Simulation summary

We ran r2SCAN meta-GGA on Eu on the Sr site in Pt3 Rh1 Si4 Sr2 (P-4m2, tetragonal) (1 in 8) and found that its average DOS within approximately ±0.4 eV of the Fermi level is 0.576 states/eV per atom, its spin polarisation of the electronic states near the Fermi level is 25.35 %, its total spin moment m_s of the cell is 8.037 μ_B and its max. atomic spin moment m_s is 6.755 μ_B. When a neutral vacant Al site in Al1 Ba1 Si2 Zn1 (I-4m2, tetragonal) (25-atom cell) is calculated with r²SCAN+SOC, the average DOS within approximately ±0.4 eV of the Fermi level is 0.282 states/eV per atom. We ran rVV10 on a neutral vacant Te site (next to 1 Hf and 2 Ta) in Hf1 Se2 Ta1 Te2 (P-1, triclinic) (24-atom cell) (remark: doubtful: it relaxed to a cell whose proportions differ from the given one's by over 8%) and found that its average DOS within approximately ±0.4 eV of the Fermi level is 0.489 states/eV per atom. When Al1 In1 O2 Ti6 (Amm2, orthorhombic) is calculated with SCAN+rVV10, the average DOS within approximately ±0.4 eV of the Fermi level is 0.608 states/eV per atom. We ran vdW-DF-C09 on a neutral vacant Ni site in Ni2 Pt3 Y1 (P6/mmm, hexagonal) (36-atom cell) and found that its average DOS within approximately ±0.4 eV of the Fermi level is 0.904 states/eV per atom. We ran DFT (PBEsol) on Ca on the Ru site in modified-fluorite ruthenium dioxide (1 in 8) and found that its average DOS within approximately ±0.4 eV of the Fermi level is 0.608 states/eV per atom. When Nb1 S7 Se1 Sn3 (P3m1, trigonal) is calculated with HSE06+D3(BJ), the average DOS within approximately ±0.4 eV of the Fermi level is 0.139 states/eV per atom. When a neutral S vacancy (site 2 of 3) in NbW2S3Te3 (Cm) (27-atom cell) is calculated with vdW-DF3-opt2, the average DOS within approximately ±0.4 eV of the Fermi level is 0.421 states/eV per atom. When a neutral Cr-on-Nb antisite (site 3 of 3) in Nb5Cr (Cmmm) (24-atom cell) is calculated with r²SCAN+rVV10, the average DOS within approximately ±0.4 eV of the Fermi level is 1.197 states/eV per atom. We ran r2SCAN meta-GGA on B8 Cr1 W1 (Pmmm, orthorhombic) and found that its average DOS within approximately ±0.4 eV of the Fermi level is 0.119 states/eV per atom and its formation energy referenced to the Pnnm phases of CrB4 and WB4 is 20.57 meV/atom. We ran DFT-LDA on Ba3 O3 S4 V2 (P63, hexagonal) and found that its average DOS within approximately ±0.4 eV of the Fermi level is 0.294 states/eV per atom, its spin polarisation of the electronic states near the Fermi level is 65.64 % and its max. atomic spin moment m_s is 1.418 μ_B. We ran optB86b-vdW on Ag3 Se3 Sn1 (R-3, rhombohedral) and found that its average DOS within approximately ±0.4 eV of the Fermi level is 0.332 states/eV per atom.